Computed values

CsCuCl3 in C2/c | r2SCAN+U+rVV10 | mean atoms-in-molecules (AIM) basin volume for Cs 36.0 Å³ | mean atoms-in-molecules (AIM) basin volume for Cu 10.5 Å³ | mean atoms-in-molecules (AIM) basin volume for Cl 28.3 Å³
Ru₅IrGa₆ in Immm | r2SCAN | reflectance dip wavelength 630 nm | minimum reflectance of the dip 25 %
Rb₅PuO₆ in C2/m | r2SCAN+U | enthalpy of formation -2.0 eV/atom
Zr2Pd2Au in Cmcm | r2SCAN | ⟨q_Bader⟩(Zr) 1.72 e | ⟨q_Bader⟩(Pd) -0.97 e | ⟨q_Bader⟩(Au) -1.50 e